Simulation summary

At the HSE06 ΔSCF on r²SCAN+rVV10 geometries level, a Ti atom (in F2HOTi; bonded to 2 F and O, and to 2 O of the surface) of the adsorbed product of the step O-TiF3* + H2O → O-TiF2(OH)* + HF (earlier: TiF4 binds at O-H and loses F as HF) on hydroxylated anatase TiO₂(001) slab with 4.7 terminally bound OH per nm² of surface (at a coverage of 0.78/nm²) (remark: not checked against measurements; the real surface's full reconstruction is left out; the product may have lower forms; less sure, as electrons probably drifted into a level that the hole pulls down; less sure for a transition metal in a compound) shows a ΔEB(Ti 2p3/2) relative to Ti bound to 4 F in TiF₄(g) of -3.51 eV.